{"compound": "ScNiAs", "space_group": "P63mc", "system": "no spin", "method": "r²SCAN", "E_form [eV/atom]": -1.1}
{"compound": "Nb2CS MAX phase", "method": "GGA-PBE", "mass density [g/cm³]": 6.92, "energy relative to the most stable decomposition products [meV/atom]": 20, "cohesive energy [eV/atom]": 7.05, "DOS(E_F) [per eV per atom]": 0.41}